Calculated properties

Crystal; Space group; System; Functional; Remark; Result; experiment
ZrV; Pm-3m, #221; -; PBEsol; not the ground state; computed band gap 0.00 eV; -
Ga4Pt13Eu6; Im-3m, #229; -; PBE+U; -; lattice constant a 9.748 Å; -
CuO; P42/mmc; -; PBE; -; "density of states within about 0.2 eV of the Fermi level 0.565 states/eV per atom; mean Fermi velocity 2.917 10⁵ m/s"; -
MoNbSe4; P-6m2, #187; -; r2SCAN+rVV10; -; density of states within about 0.2 eV of the Fermi level 0.447 states/eV per atom; -
SnSb2Te4; -; ultrathin sheet; PBEsol; -; "lattice constant a 4.291 Å; mean distance to the nearest neighbour 3.039 Å; height between the outermost atoms 11.02 Å; shortest distance from Te to its first shell of neighbours 2.982 Å; longest distance from Te to its first shell of neighbours 3.158 Å"; -
Co; Fm-3m; -; PBEsol; -; "lattice constant a 3.461 Å; density 9.441 g/cm³; mean distance to the nearest neighbour 2.447 Å"; a = 3.55 Å (β, fcc), density 8.8 g/cm³ (fcc, 298 K)
ZrTi3N4; I4/mmm; -; PBEsol; -; "density 6.016 g/cm³; mean distance to the nearest neighbour 2.138 Å; lattice constant a 4.318 Å; lattice constant c 17.22 Å"; -
GaAl3P4; P-43m, #215; -; PBE; -; "Poisson's ratio (Hill average) 0.253; Vickers hardness (empirical estimate) 7.253 GPa; longitudinal speed of sound in a polycrystal 7.293 km/s; transverse speed of sound in a polycrystal 4.194 km/s; elastic Debye temperature 503.7 K"; -
MoHfLi2O6; R3, #146; -; PBEsol; -; volume 10.5 Å³ per atom; -
Al2SeS; -; sheet; LDA; -; computed band gap 1.99 eV; -
Ag2CuIn; P3m1; at 2.5 GPa; r2SCAN; doubtful: the k-mesh, or the interpolation on it, may be too coarse; "density of states within about 0.2 eV of the Fermi level 0.233 states/eV per atom; mean Fermi velocity 11.11 10⁵ m/s"; -
Ti2PbBaO6; Pmm2, #25; +1.5% (100) biaxial strain; PBE; -; computed band gap 2.17 eV; -